Task: estimate the r2SCAN result for TiIrCuGa in F-43m, No. 216.
Answer: elastic modulus c11 213 GPa, elastic modulus c12 188 GPa and elastic modulus c44 90.7 GPa

Task: estimate the r2SCAN result for FePdPt4P in P4/mmm, No. 123.
Answer: elastic modulus c11 317 GPa, elastic modulus c12 213 GPa, elastic modulus c13 168 GPa, elastic modulus c33 339 GPa, elastic modulus c44 66.2 GPa and elastic modulus c66 139 GPa

Q: What does r2SCAN give for Cu9Ga2Al in P4/mmm, No. 123?
A: The elastic modulus c11 is 173 GPa, the elastic modulus c12 is 136 GPa, the elastic modulus c13 is 141 GPa, the elastic modulus c33 is 171 GPa, the elastic modulus c44 is 89.2 GPa and the elastic modulus c66 is 86.2 GPa.

Q: What does r2SCAN+rVV10 give for BaPt2P in I41/amd?
A: The elastic modulus c11 is 156 GPa, the elastic modulus c12 is 37.7 GPa, the elastic modulus c13 is 72.5 GPa, the elastic modulus c33 is 223 GPa, the elastic modulus c44 is 13.3 GPa and the elastic modulus c66 is 8.0 GPa.

Task: estimate the r2SCAN result for Ag2Au4Zn3 in C2/m.
Answer: elastic modulus c44 52.6 GPa, elastic modulus c55 28.5 GPa, elastic modulus c66 35.5 GPa, elastic modulus c15 10.3 GPa, elastic modulus c25 10.7 GPa and elastic modulus c35 -17.4 GPa

Q: What does r2SCAN give for SrCaYRuO6 in Pc, No. 7?
A: The elastic modulus c11 is 231 GPa, the elastic modulus c12 is 130 GPa, the elastic modulus c13 is 88.5 GPa, the elastic modulus c22 is 248 GPa, the elastic modulus c23 is 81.3 GPa and the elastic modulus c33 is 275 GPa.

Q: What does r2SCAN+U give for Ba3CrHf2O9 in C2/m, No. 12?
A: The elastic modulus c46 is 3.3 GPa.

Q: What does r2SCAN give for Nb2O2F3 in C2/c, No. 15?
A: The elastic modulus c11 is 231 GPa, the elastic modulus c12 is 57.6 GPa, the elastic modulus c13 is 56.0 GPa, the elastic modulus c22 is 176 GPa, the elastic modulus c23 is 97.5 GPa and the elastic modulus c33 is 166 GPa.

Task: estimate the r2SCAN+rVV10 result for Sr3AlAs3 in Cmce.
Answer: elastic modulus c44 28.5 GPa, elastic modulus c55 22.8 GPa and elastic modulus c66 24.5 GPa

Q: What does r2SCAN give for Ba2Mg3Zn2 in C2/m?
A: The elastic modulus c44 is 23.3 GPa, the elastic modulus c55 is 10.7 GPa, the elastic modulus c66 is 16.2 GPa, the elastic modulus c15 is -2.4 GPa, the elastic modulus c25 is 0.4 GPa and the elastic modulus c35 is -0.2 GPa.

Task: estimate the r2SCAN result for CaLa4N4 in I4/m, No. 87.
Answer: elastic modulus c16 -4.8 GPa

Q: What does r2SCAN+rVV10 give for K2Sn2S5 in C2/c, No. 15?
A: The elastic modulus c46 is -0.7 GPa.

Q: What does r2SCAN give for CrNi2Si3 in Pmc21, No. 26?
A: The elastic modulus c11 is 297 GPa, the elastic modulus c12 is 156 GPa, the elastic modulus c13 is 170 GPa, the elastic modulus c22 is 298 GPa, the elastic modulus c23 is 86.3 GPa and the elastic modulus c33 is 334 GPa.

Task: estimate the r2SCAN result for ScHf2Pd3 in P4/mmm.
Answer: elastic modulus c11 146 GPa, elastic modulus c12 111 GPa, elastic modulus c13 107 GPa, elastic modulus c33 164 GPa, elastic modulus c44 41.1 GPa and elastic modulus c66 44.4 GPa

Q: What does r2SCAN+rVV10 give for C8H9N3O2 in P-1, No. 2?
A: The elastic modulus c45 is 4.8 GPa, the elastic modulus c46 is -0.2 GPa and the elastic modulus c56 is -0.8 GPa.

Task: estimate the r2SCAN result for Ca3ScAl8 in R3m, No. 160.
Answer: elastic modulus c11 136 GPa, elastic modulus c12 34.1 GPa, elastic modulus c13 34.3 GPa, elastic modulus c33 135 GPa, elastic modulus c44 51.8 GPa and elastic modulus c14 1.7 GPa

Q: What does r2SCAN+rVV10 give for SnSb2Se5 in P1?
A: The elastic modulus c45 is -0.5 GPa, the elastic modulus c46 is -0.2 GPa and the elastic modulus c56 is -0.8 GPa.

Task: estimate the r2SCAN result for LaCr4C4 in I4/m, No. 87.
Answer: elastic modulus c16 -4.8 GPa

Q: What does r2SCAN+rVV10 give for AgSn2Te4 in R-3m?
A: The elastic modulus c11 is 81.7 GPa, the elastic modulus c12 is 31.9 GPa, the elastic modulus c13 is 24.0 GPa, the elastic modulus c33 is 37.4 GPa, the elastic modulus c44 is 14.2 GPa and the elastic modulus c14 is 4.9 GPa.

Task: estimate the r2SCAN result for double perovskite Sr2TbRuO6.
Answer: elastic modulus c44 68.2 GPa, elastic modulus c55 59.9 GPa, elastic modulus c66 94.8 GPa, elastic modulus c15 -3.0 GPa, elastic modulus c25 3.4 GPa and elastic modulus c35 -2.7 GPa

Task: estimate the r2SCAN result for V6WMn2 in C2/m.
Answer: elastic modulus c46 3.6 GPa

Q: What does r2SCAN give for Ti3Rh2Au3 in P-62m, No. 189?
A: The elastic modulus c11 is 286 GPa, the elastic modulus c12 is 144 GPa, the elastic modulus c13 is 116 GPa, the elastic modulus c33 is 253 GPa and the elastic modulus c44 is 57.1 GPa.

Task: estimate the r2SCAN result for BaHfF6 in Cmme, No. 67.
Answer: elastic modulus c44 59.8 GPa, elastic modulus c55 21.9 GPa and elastic modulus c66 19.1 GPa

Task: estimate the r2SCAN+U result for NiV3(PO4)6 in P1, No. 1.
Answer: elastic modulus c45 -4.0 GPa, elastic modulus c46 -5.6 GPa and elastic modulus c56 -8.4 GPa

Q: What does r2SCAN give for Ag3(PF6)Br2 in C2/m, No. 12?
A: The elastic modulus c44 is 10.6 GPa, the elastic modulus c55 is 4.9 GPa, the elastic modulus c66 is 8.0 GPa, the elastic modulus c15 is 3.2 GPa, the elastic modulus c25 is 3.2 GPa and the elastic modulus c35 is 4.5 GPa.

Q: What does r2SCAN give for Mg16InAl12 in Cm?
A: The elastic modulus c44 is 36.2 GPa, the elastic modulus c55 is 19.7 GPa, the elastic modulus c66 is 20.9 GPa, the elastic modulus c15 is -0.3 GPa, the elastic modulus c25 is 0.0 GPa and the elastic modulus c35 is -1.4 GPa.

Q: What does r2SCAN give for Ti2Pt2Au in P4/mbm?
A: The elastic modulus c11 is 237 GPa, the elastic modulus c12 is 172 GPa, the elastic modulus c13 is 170 GPa, the elastic modulus c33 is 188 GPa, the elastic modulus c44 is 68.4 GPa and the elastic modulus c66 is 72.1 GPa.

Task: estimate the r2SCAN result for Cu2GaS3 in Cc, No. 9.
Answer: elastic modulus c11 139 GPa, elastic modulus c12 63.0 GPa, elastic modulus c13 56.4 GPa, elastic modulus c22 139 GPa, elastic modulus c23 55.7 GPa and elastic modulus c33 146 GPa

Q: What does r2SCAN+rVV10 give for C8H17NO2 in P21?
A: The elastic modulus c44 is 7.0 GPa, the elastic modulus c55 is 7.9 GPa, the elastic modulus c66 is 5.5 GPa, the elastic modulus c15 is -2.1 GPa, the elastic modulus c25 is -0.6 GPa and the elastic modulus c35 is 3.4 GPa.

Task: estimate the r2SCAN result for NiAlON in P4/nmm, No. 129.
Answer: elastic modulus c11 395 GPa, elastic modulus c12 222 GPa, elastic modulus c13 125 GPa, elastic modulus c33 176 GPa, elastic modulus c44 34.1 GPa and elastic modulus c66 155 GPa

Task: estimate the r2SCAN result for La2Mo2O9 in P1, No. 1.
Answer: elastic modulus c11 135 GPa, elastic modulus c12 52.9 GPa, elastic modulus c13 44.3 GPa, elastic modulus c22 151 GPa, elastic modulus c23 58.4 GPa and elastic modulus c33 111 GPa

Q: What does r2SCAN give for TiIrPd in Cmcm, No. 63?
A: The elastic modulus c11 is 316 GPa, the elastic modulus c12 is 183 GPa, the elastic modulus c13 is 232 GPa, the elastic modulus c22 is 327 GPa, the elastic modulus c23 is 169 GPa and the elastic modulus c33 is 295 GPa.